DFT results

Task: estimate the rev-vdW-DF2 result for the reaction Ni(iPr-amd)2* → Ni(iPr-amd)* + iPr-amd* on Al/Ni-terminated NiAl(110) precovered with 0.6 iPr-amd per nm² (1.64 nm² cell, iPr-amd: N,N'-diisopropylacetamidinate) (remark: this method missed its lab check on clean surfaces' barriers; the layer rearranges into a higher form than its reference, and a lower one may exist; the barrier may be far too high, as the path may not begin at the reactant's lowest pose; the barrier may be far too high, as the top wasn't joined to the reactant; no saddle, as the path falls straight to the products).
Answer: energy of the proposed path's top above the adsorbed reactant 0.84 eV

Q: What does RPBE//rev-vdW-DF2 give for Co(CH₂CHCH₂)(CO)₃* dissociation to Co(CH₂CHCH₂)(CO)₂* and CO* on Co–Si-terminated CoSi(100) with an adlayer of 20.5 Co atoms nm⁻² (surface cell area 1.56 nm²) (remark: may include the slab's own magnetism; an adsorbed state may be short-lived; it may split as it lands; the barrier may be far too high, as the top wasn't joined to the reactant; no saddle, as the path falls straight to the products)?
A: The energy of the proposed path's top above the adsorbed reactant is 0.23 eV.

Task: estimate the rev-vdW-DF2 result for Al(CH₃)₂* dissociation to Al(CH₃)* and CH₃* on Al–Co-terminated CoAl(110) with an adlayer of 14.3 Al atoms nm⁻² (surface cell area 0.91 nm²) (remark: this method missed its lab check on clean surfaces' barriers; an adsorbed state may be short-lived; no saddle, as the path falls straight to the products; the top lies below the separated reactants or products).
Answer: energy of the proposed path's top above the adsorbed reactant -0.03 eV

Q: What does RPBE//rev-vdW-DF2 give for the dissociation step *Si₃H₈ → *SiH₃SiH₂ + *SiH₃ on the (0001) facet of Ti₅Si₃ terminated by both Si and Ti (remark: the program warned about an electronic state; it probably has a faster way to split; no saddle, as the path falls straight to the products)?
A: The energy of the proposed path's top above the adsorbed reactant is 0.19 eV and the energy of the proposed path's top relative to the gas-phase reactant is -1.28 eV.

Task: estimate the RPBE//rev-vdW-DF2 result for Al(CH₃)₂Cl₂(a) → Al(CH₃)₂Cl(a) + Cl(a) on RuAl(110)-Al/Ru (remark: a bond is so stretched that an adsorbate may be little more than its pieces; no saddle was found on the path; further bonds break past the saddle; the top lies below the separated reactants or products).
Answer: energy of the proposed path's top above the adsorbed reactant -0.07 eV

Q: What does r2SCAN+rVV10//rev-vdW-DF2 give for CF₂C(O)CHC(CF₃)O(ads) → CF₃C(O)CHC(CF)O(ads) + F(ads) on Al/Cu-terminated η2-CuAl(001) in the b < c < a axis setting (remark: the same calculation in rev-vdW-DF2 missed its lab check; no saddle, as the path falls straight to the products)?
A: The energy of the proposed path's top above the adsorbed reactant is 0.10 eV.

Q: What does r2SCAN+rVV10//rev-vdW-DF2 give for CH₃C(CH₂)(CH₃)N* scission to CH₃C(CH₂)CH₃* + N* on Si-terminated Mo₃Si (110) precovered by 14.8 N nm⁻² (surface cell area 1.35 nm²) (remark: the same calculation in rev-vdW-DF2 missed its lab check on clean surfaces' barriers; the surface itself rearranges; the layer rearranges into a lower form than its reference; the layer has a lower arrangement that the search missed; counts from the reactant's rearranged layer; the top may be too high, as its layer is in a higher form than the reactant's; may include a further rebuilding of the surface; no saddle, and the path may rise further)?
A: The energy of the proposed path's top above the adsorbed reactant is 1.79 eV and the energy of the proposed path's top above the separately adsorbed products is 0.14 eV.

Task: estimate the r2SCAN+rVV10//rev-vdW-DF2 result for the reaction Cu(CF3C(O)CC(CF3)O)(cod)* → Cu(cod)* + CF3C(O)CC(CF3)O* on Cu(111) (cod: 1,5-cyclooctadiene) (remark: the same calculation in rev-vdW-DF2 missed its lab check; no saddle, as the path falls straight to the products; the top lies below the separated reactants or products).
Answer: energy of the proposed path's top above the adsorbed reactant -0.13 eV

Q: What does RPBE//rev-vdW-DF2 give for SiH(CH₃)₃(ads) → Si(CH₃)₃(ads) + H(ads) on acetylacetonate-covered Ru(0001) (2.5 ligands/nm²) (1.59 nm² cell, acac: acetylacetonate) (remark: the barrier may be far too high, as the top wasn't joined to the reactant; no saddle, as the path falls straight to the products)?
A: The energy of the proposed path's top above the adsorbed reactant is 1.18 eV.

Q: What does rev-vdW-DF2 give for the surface reaction SiF₂I_ads → SiF₂_ads + I_ads on tetragonal MoSi₂(110) terminated by both Mo and Si atoms (remark: this method missed its lab check; no saddle, and the path may rise further; the top lies below the separated reactants or products)?
A: The energy of the proposed path's top above the adsorbed reactant is 0.04 eV.

Task: estimate the r2SCAN+rVV10//rev-vdW-DF2 result for the step cyclo[C(CH₃)(SiI)CHCHCHCH]* → cyclo[C(CH₃)(Si)CHCHCHCH]* + I* on silicon-terminated HfSi(210) (axes b < c < a) (remark: the same calculation in rev-vdW-DF2 missed its lab check; no saddle, as the path falls straight to the products).
Answer: energy of the proposed path's top above the adsorbed reactant 0.26 eV

Q: What does rev-vdW-DF2 give for the reaction Ni(CH2CHCH2)(Cp)* → Ni(Cp)* + CH2CHCH2* on Ni/Si-terminated NiSi(111) precovered with 7.8 Ni per nm² (surface cell area 1.16 nm²) (remark: this method missed its lab check on clean surfaces' barriers; an adsorbed state may be short-lived; the barrier may be far too high, as the top wasn't joined to the reactant; a lower path, on which other bonds change too, may exist; no saddle, as the path falls straight to the products)?
A: The energy of the proposed path's top above the adsorbed reactant is 0.27 eV.

Task: estimate the rev-vdW-DF2 result for the reaction HCOOH* → COOH* + H* on Rh(211) precovered with 1.7 (MeCp) per nm² (1.78 nm² cell) (remark: this method missed its lab check on clean surfaces' barriers; the layer has a lower arrangement that the search missed; no saddle, as the path falls straight to the products).
Answer: energy of the proposed path's top above the adsorbed reactant 0.07 eV and energy of the proposed path's top above the separately adsorbed products 0.81 eV

Task: estimate the r2SCAN+rVV10//rev-vdW-DF2 result for the reaction AlH3(N(CH3)3)* → AlH3* + N(CH3)3* on Al/Ir-terminated IrAl(110) precovered with 15.6 Ir per nm² (1.02 nm² cell) (remark: the same calculation in rev-vdW-DF2 missed its lab check on clean surfaces' barriers; a bond is so stretched that an adsorbate may be little more than its pieces; an adsorbed state may be short-lived; it may split as it lands; no saddle, and the path may rise further).
Answer: energy of the proposed path's top above the adsorbed reactant 2.21 eV

Task: estimate the optB88-vdW//rev-vdW-DF2 result for the AlCl₃* → AlCl₂* + Cl* step on Al-terminated Al₃Ta(110) at a CH₃ precoverage of 8.6 nm⁻² (surface cell area 1.4 nm²) (remark: the same calculation in rev-vdW-DF2 missed its lab check on clean surfaces' barriers; an adsorbed state may be short-lived; the layer has a lower arrangement that the search missed; no saddle was found on the path).
Answer: energy of the proposed path's top above the adsorbed reactant 2.10 eV

Task: estimate the rev-vdW-DF2 result for *MoO(HCl)(NH) → *MoO(NH) + *HCl on β-Mo₂N(001) (Mo/N-terminated) (remark: this method missed its lab check; the program warned about an electronic state; no saddle was found on the path).
Answer: energy of the proposed path's top above the adsorbed reactant 0.32 eV

Q: What does r2SCAN+rVV10//rev-vdW-DF2 give for SiH₃Cl* dissociation into SiH₂Cl* and H* on Si-terminated NbSi₂(10-12) with 9.1 preadsorbed Cl atoms per nm² (surface cell area 1.53 nm²) (remark: the same calculation in rev-vdW-DF2 missed its lab check on clean surfaces' barriers; the surface itself rearranges; the layer rearranges into a lower form than its reference; an adsorbed state may be short-lived; the layer has a lower arrangement that the search missed; counts from the reactant's rearranged layer; the top may be too high, as its layer is in a higher form than the reactant's; the search may have missed a lower arrangement of the layer; may include a further rebuilding of the surface; the barrier may be far too high, as the top wasn't joined to the reactant; no saddle, as the path falls straight to the products)?
A: The energy of the proposed path's top above the adsorbed reactant is 0.49 eV.

Task: estimate the RPBE//rev-vdW-DF2 result for Al(C₂H₅)Cl₂* splitting into AlCl₂* and C₂H₅* on the (110) facet of D0₂₃-ZrAl₃, Al-terminated (remark: no saddle was found on the path).
Answer: energy of the proposed path's top above the adsorbed reactant 0.40 eV and energy of the proposed path's top relative to the gas-phase reactant -0.64 eV

Q: What does rev-vdW-DF2 give for the reaction Ir(C2H4)2(acac)* → Ir(C2H4)2* + acac* on Ir(211) precovered with 4.4 Al per nm² (1.82 nm² cell, acac: acetylacetonate) (remark: this method missed its lab check on clean surfaces' barriers; an adsorbed state may be short-lived; the barrier may be far too high, as the path may not begin at the reactant's lowest pose; no saddle was found on the path)?
A: The energy of the proposed path's top above the adsorbed reactant is 0.51 eV.

Task: estimate the rev-vdW-DF2 result for the reaction Al(acac)Cl* → AlCl* + acac* on Al-terminated Ni2Al3(10-11) (acac: acetylacetonate) (remark: this method missed its lab check; no saddle was found on the path).
Answer: energy of the proposed path's top above the adsorbed reactant 1.12 eV

Q: What does r2SCAN+rVV10//rev-vdW-DF2 give for the reaction Al(CH3CH(CH2)CH3)(MeCp)* → Al(CH3CH(CH2)CH3)* + (MeCp)* on Al/Sc-terminated Al3Sc(111) (remark: the same calculation in rev-vdW-DF2 missed its lab check; no saddle, as the path falls straight to the products)?
A: The energy of the proposed path's top above the adsorbed reactant is 0.06 eV.

Task: estimate the RPBE//rev-vdW-DF2 result for the reaction Ni(CH2CHCH2)(Cp)* → Ni(CH2CHCH2)* + (Cp)* on Ni-terminated δ-Ni2Si(100) (axes b < a < c) precovered with 5.7 CH3 per nm² (surface cell area 1.05 nm²) (remark: the layer rearranges into a higher form than its reference, and a lower one may exist; no saddle, and the path may rise further; the reactant is unbound in this method, so this means little).
Answer: energy of the proposed path's top above the adsorbed reactant 1.16 eV